{"formula": "WMoO6", "sg": "R3m, No. 160", "xc": "HSE06", "calculated bandgap [eV]": 3.45}
{"formula": "RuOsTe4", "sg": "P2/m, No. 10", "xc": "r²SCAN", "ρ [g/cm³]": 9.59, "formation energy ΔE_cp relative to the most competing phases [meV atom⁻¹]": 0, "cohesive energy per atom [eV/atom]": 4.18}
{"formula": "LaUO4", "sg": "I41/amd", "xc": "r²SCAN", "V/N [Å³ per atom]": 13.8}
{"formula": "InCrF5", "sg": "P-1", "xc": "r2SCAN+U+rVV10", "V/N [Å³ per atom]": 14.3}